Computed values

r2SCAN molecular dynamics gives the recoil ejection of F from the surface of initially clean Si(100)-p(2×2) (asymmetric dimers) with 8.5 F/nm² added (fluorine at the very top of the slab, attached through 1 F–Si bond, recoiling perpendicularly outward, 0 K, 1.18 nm² cell) (remark: this method missed its lab check on differences between elements' cohesive energies; from the kinematics of one elastic head-on hit from behind, so not a sputtering threshold) a minimum He ion energy to give the threshold recoil of 11.7 eV, a minimum Ne ion energy to give the threshold recoil of 6.71 eV, a minimum Ar ion energy to give the threshold recoil of 7.67 eV, a minimum Kr ion energy to give the threshold recoil of 11.1 eV, a minimum Xe ion energy to give the threshold recoil of 15.2 eV and a minimum electron energy to give the threshold recoil of 55.1 keV.
HSE06 ΔSCF on r2SCAN geometries gives an O atom (of a hydroxyl; neighbours Ga at 1.90 Å (which has 5 O), Zn at 1.96 Å (4 O); H at 0.981 Å; 0.98 Å from the defect) at interstitial H (charge -1; as a hydroxyl; nearest metals Zn at 2.4 Å, Ga at 2.5 Å, Zn at 3.0 Å, In at 3.2 Å and Ga at 3.3 Å) in a-InGaZnO (In:Ga:Zn = 4:2:3) (remark: a learned potential made the glass; it may ionize in a larger cell; metals trap two of the electrons, and in HSE06 such forms are almost never as stable as charge +1; includes a lasting rearrangement of the glass; without the cell's charged background, about 0.2 eV higher per unit of positive charge) a core-level O 1s binding-energy shift (relative to its element's mean in the defect-free film) of 1.47 eV.
rev-vdW-DF2 gives SiCl on Si-precovered (16.1 nm⁻²), Si-terminated CoSi2(111) (supercell area of 1.12 nm²) (remark: this method missed its lab check on clean surfaces) a formation energy (against SiH4(g), HCl(g) and H2(g)) of -0.84 eV and a change in adsorption energy from the clean surface (positive if weaker) of 0.63 eV.
PBE0-D3(BJ)//ωB97X-D3(BJ) predicts that the gas-phase dissociative electron attachment e⁻ + Nb(O)Me2 → Nb(O)Me⁻ + CH3 (remark: not checked against measurements; a ground state's spin is unsure) has a thermochemical threshold energy at 0 K of 1.92 eV.
r2SCAN+rVV10 gives (1,3-cyclohexadiene)(p-cymene)ruthenium adsorbed on AlN(0001) with 3/4 ML NH2 and 1/4 ML NH3 on the top-layer Al atoms (surface cell area 1.00 nm²) (remark: crowded by its periodic images; the polar slab has an unscreened field) a change in the cell's dipole moment on adsorption (positive if its positive end points outward) of -0.01 e Å, a zero-point correction to the adsorption energy of 0.00 eV and a harmonic entropy of adsorption (250 °C, 1 bar) of -191 J/(mol K).
HSE06 on r2SCAN geometries gives a Zn atom (bonded to 4 O at 1.90 to 2.00 Å) in low-density amorphous InGaZnO4 (5.53 g/cm³) (sample 7, generated by quenching, no defect introduced) (remark: such values missed their lab check; a learned potential made the glass) a quadrupole coupling C_Q of ⁶⁷Zn of 24.4 MHz.
rev-vdW-DF2 gives the reaction cyclo[CCHCHCHCH]* → CHCHCHCCH* on Si-terminated NiSi2(111) (remark: not checked against measurements) a reaction energy (each species adsorbed separately) of 0.74 eV.
ωB97M-V/SMD//B3LYP-D4 predicts that the Si-Si bond-breaking attack of H2F3⁻(aq) on the Si(SiH3)F2-SiH3 cluster model of silicon (associative pathway, 3 additional explicit waters, etchant concentration 1 mol/L) (remark: this method missed its lab check; no saddle was found, so a constrained structure stands in for it) has an electronic energy of the first transition state relative to the separated reactants (Si-F forms and H transfer) of -29.1 kJ/mol and an electronic energy of the second transition state relative to the separated reactants (Si-Si breaks) of 6.7 kJ/mol.
r2SCAN meta-GGA gives hafnium-site indium in ordered Hf0.5Zr0.5O2 in P-1 (ordered phase of the alloy) a distance from the In atom to its nearest neighbour, O (charge +1) of 2.09 Å, a displacement of the In atom from the lattice site (charge +1) of 0.21 Å, a distance from the In atom to its nearest neighbour, O (charge 0) of 2.11 Å, a displacement of the In atom from the lattice site (charge 0) of 0.11 Å, a distance from the In atom to its nearest neighbour, O (charge -1) of 2.10 Å and a displacement of the In atom from the lattice site (charge -1) of 0.05 Å.
DFT (PBEsol) predicts that the band of the antisymmetric C-H stretch of CH3 bonded to O (2 modes per cell) at the reacting site after the step O-H* + Hf(MeCp)2Me(OMe) → O-Hf(MeCp)2(OMe)* + CH4 on (101) surface of α-cristobalite SiO2 with 4.9 Q³ silanols/nm² (1.6 nm² surface cell) (remark: such values missed their lab check in r2SCAN+rVV10; the product may have lower forms) has a harmonic wavenumber (intensity-weighted mean) of 2999 cm-1.
r2SCAN meta-GGA predicts that wurtzite BeO doped with 4.17% Mg on the cation sites (zero stress, one Be46Mg2O48 special quasirandom structure (SQS)) (remark: not checked against measurements) has a static permittivity perpendicular to c (at fixed strain) of 6.88, a static permittivity along c (at fixed strain) of 7.71, an optical permittivity perpendicular to c of 2.94 and an optical permittivity along c of 2.99.
DFT (PBEsol) predicts that the titanium rhenium boride Ti2ReB2 in P4/mbm (at the r2SCAN equilibrium geometry) has a ballistic conductance per area (across the (001) plane) of 0.613 ×10¹⁵ S/m², a ballistic conductance per area (across the (100) plane) of 0.330 ×10¹⁵ S/m², a ballistic conductance per area (across the (110) plane) of 0.312 ×10¹⁵ S/m², a ballistic conductance per area (across the (101) plane) of 0.551 ×10¹⁵ S/m² and a ballistic conductance per area (across the (111) plane) of 0.506 ×10¹⁵ S/m².